1T-PdSe₂ (at 1 GPa) was studied in r2SCAN+rVV10, where its calculated band gap equals 0.00 eV. Experiment gives PdSe2 (Pbca) at ambient pressure a band gap of 0.4 eV (thermal gap).